DFT results

We ran transition-state theory on r2SCAN+rVV10 (no better than guessing on published processes) on the initial uptake of bis(cyclopentadienyl)ruthenium after the inhibitor 3-hexyne (100 Pa; a layer with a one-molecule gap in each cell wherever it stays) on Ru(0001) (bare) versus SiOCH, represented by methylated amorphous SiO2 with 2.8 Si–CH3 and 1.4 OH per nm² (precursor at 10 Pa) (remark: this method missed its lab check on sticking probabilities; first steps on ideal surfaces, not a film's selectivity; one patch of a glass that a learned potential made; the slab may have a lower form; this approach missed its lab check on selectivity; uptake on Ru(0001) is rough; uptake on SiOCH may be too low) and found that its log10 of the uptake rate on Ru(0001) over that on SiOCH (150 °C) is 14.1, its log10 of the uptake rate on Ru(0001) over that on SiOCH (250 °C) is 10.5 and its log10 of the uptake rate on Ru(0001) over that on SiOCH (350 °C) is 8.1.